Calculated properties

crystal	symmetry	case	functional	result
Co₂Ni₃Cu	P4/mmm, no. 123	(100) slab, outermost layer a half-occupied layer of Co₂Cu, subsurface 3 Ni	r2SCAN	outward shift δz of outer Co atoms with respect to mid-slab -0.17 Å; outward shift δz of outer Cu atoms with respect to mid-slab -0.03 Å
K₂SrIn₇	Cmcm, no. 63	(001) slab, outermost layer K, subsurface In	r2SCAN	outward shift δz of outer K atoms with respect to mid-slab 0.22 Å
cobalt disulphide (CoS₂)	Pa3̄, no. 205	(100) slab, outermost layer S, subsurface Co	r2SCAN	outward shift δz of outer S atoms with respect to mid-slab 0.07 Å
BaPdGe3	I4mm	(100) surface, ending in BaPdGe3 over BaPdGe3	r2SCAN	outward shift δz of outer Ba atoms with respect to mid-slab 0.09 Å; outward shift δz of outer Pd atoms with respect to mid-slab -0.24 Å
Gd₃MnI₃	P2₁/m, no. 11	(001) slab, outermost layer I, subsurface I and Gd	r2SCAN+rVV10	outward shift δz of outer I atoms with respect to mid-slab 0.10 Å
La₆P₃SeS₂	C2/m, no. 12	(001) slab, outermost layer a half-occupied layer of P, subsurface La and S	r2SCAN+rVV10	outward shift δz of outer P atoms with respect to mid-slab -0.10 Å
TiSn2O4	P42/mbc	(100) surface, ending in Sn (out of SnO2) over 2 O (out of SnO2) and Sn	r2SCAN	outward shift δz of outer Sn atoms with respect to mid-slab -0.20 Å
Cu3Au-type PdCu₃	-	(110) slab, outermost layer a half-occupied layer of Cu, subsurface PdCu	r2SCAN	outward shift δz of outer Cu atoms with respect to mid-slab -0.20 Å